formula & system & method & remark & min E$_{seg}$ vs. substitutional solute in bulk Mo (E$_{seg}$ < 0: segregation favored) [eV] \\
\hline
Nb at the Σ13 (431)[-111] symmetric tilt grain boundary in bcc Mo & one solute atom per 1.01 nm² & DFT (PBEsol) & the same calculation in r2SCAN missed its lab check & -0.28 \\